## AlB31N32 in P-43m, (110) surface
DFT-r2SCAN results
surface energy per unit area: 2.8 J/m²

## CsO$_{6}$TeV in #46
DFT-r2SCAN results
cell volume per atom: 14 Å3/atom

## tetragonal magnesium orthotitanate, (210)-oriented surface
DFT-r2SCAN results
surface energy per unit area: 1.5 J/m²

## SnTe$_{5}$Tl$_{2}$ in #140
r²SCAN+rVV10 results
net spin moment: 0.0 μ_B/atom

## Rb2Pb2Ti2O7 in P-3m1
DFT-r2SCAN results
mass density: 5.10 g cm⁻³
E$_{compound}$ − E$_{competing}$ phases: -13 meV per atom
crystal binding energy relative to isolated atoms: 5.21 eV per atom

## Ga$_{4}$Re$_{24}$Zr in #217
DFT-r2SCAN results
net spin moment: 0.0 μ_B/atom

## B$_{4}$Mn$_{3}$Zn in #47
DFT-PBEsol results
cell volume per atom: 8 Å3/atom

## defect chalcopyrite mercury thiogallate in #82
DFT-r2SCAN results
elastic shear modulus: 23 GPa
Young modulus: 59 GPa

## beryllium chromate (BeCrO$_{4}$) in #82
DFT-HSE06 results
calculated E$_{g}$^dir: 4.09 eV

## Th2PaP4 in I-42d, (112) surface
DFT-r2SCAN results
surface energy per unit area: 1.2 J/m²

## half-Heusler LiMgSb in #216, (110)-oriented surface
r²SCAN+rVV10 results
ionization potential: 4.6 eV

## Cr$_{3}$N$_{2}$Pt$_{2}$ in #164, (0001)-oriented surface, nonmagnetic calculation
DFT-PBEsol results
surface energy per unit area: 1.5 J/m²

## CsKLi$_{4}$SSe$_{2}$ in #129
HSEsol results
calculated E$_{g}$^dir: 3.24 eV
calculated electronic band gap E$_{g}$ with SOC included: 3.13 eV
mass density: 3.26 g cm⁻³
E$_{compound}$ − E$_{competing}$ phases: 33 meV per atom

## IrMnSi$_{2}$ in #225
DFT-r2SCAN results
net spin moment: 0.0 μ_B/atom

## AgF$_{12}$Nb$_{2}$ in #2
r²SCAN+rVV10 results
mass density: 4.22 g cm⁻³
E$_{compound}$ − E$_{competing}$ phases: -5 meV per atom
crystal binding energy relative to isolated atoms: 4.79 eV per atom

## ordered Mg$_{0.75}$Hg$_{0.25}$Se in #215, substitutional Li on the Mg site
the study of a defect (r²SCAN+rVV10, against HSE06's band edges, with one trapped carrier's self-interaction removed) results
ΔH$_{f}$ of the defect at E$_{F}$ = E$_{VBM}$ + E$_{g}$/2 in its most favorable growth limit: 0.47 eV

## Cu$_{6}$O$_{8}$Sr$_{5}$ in #229
DFT-r2SCAN results
net spin moment: 0.0 μ_B/atom

## Al$_{3}$CuHf$_{6}$Pd$_{2}$ in #166
DFT-r2SCAN results
mass density: 10.98 g cm⁻³
E$_{compound}$ − E$_{competing}$ phases: 58 meV per atom
crystal binding energy relative to isolated atoms: 5.56 eV per atom
total DOS at the Fermi energy: 0.97 per eV per atom

## CsK2Sb in P-3m1
HSE06+D3 results
cell volume per atom: 43 Å3/atom

## B$_{8}$N$_{24}$NaSr$_{23}$ in #123
DFT-r2SCAN results
E$_{f}$: -1.1 eV per atom

## BiSc$_{5}$Te$_{4}$ in #71
r²SCAN+rVV10 results
mass density: 6.16 g cm⁻³
E$_{compound}$ − E$_{competing}$ phases: 61 meV per atom
crystal binding energy relative to isolated atoms: 4.57 eV per atom
total DOS at the Fermi energy: 0.66 per eV per atom

## CuNa$_{3}$Nb$_{2}$O$_{12}$Sb$_{2}$ in #2
DFT-r2SCAN results
E$_{f}$: -2.1 eV per atom

## Mg2Cu in P6222
DFT-r2SCAN results
elastic shear modulus: 31 GPa
Young modulus: 80 GPa

## KSc2O2N in P-3m1
r²SCAN+rVV10 results
elastic shear modulus: 90 GPa
Young modulus: 221 GPa

## germanium telluride (GeTe) in #186
optB86b-vdW results
E$_{f}$: -0.1 eV per atom
observed: GeTe (R3m): formation enthalpy -7.8 kcal/mol (298 K)

## CaCdO$_{8}$W$_{2}$ in #82, (101)-oriented surface
DFT-r2SCAN results
surface energy per unit area: 0.7 J/m²

## B$_{3}$Cu$_{2}$LiS$_{6}$ in #122, (110)-oriented surface, against: water
HSE06, as a correction to r²SCAN+rVV10 results
E$_{vac}$ − E$_{VBM}$ (HSE06): 5.90 eV
electron affinity χ calculated with HSE06: 3.10 eV

## Cs2LiW2NSe6 in P-421m
r²SCAN+rVV10 results
cell volume per atom: 33 Å3/atom

## Nb$_{3}$O$_{6}$Y in #182
DFT-HSE06 results
calculated bandgap energy: 2.3 eV

## triclinic RbAg$_7$Al$_7$MoF$_{32}$ in P1, #1
DFT-HSE06 results
calculated bandgap energy: 2.8 eV

## GeO$_{6}$Sn$_{2}$ in #113
DFT-r2SCAN results
net spin moment: 0.0 μ_B/atom

## Ge$_{3}$In$_{2}$O$_{10}$Zn in #38
DFT-r2SCAN results
net spin moment: 0.0 μ_B/atom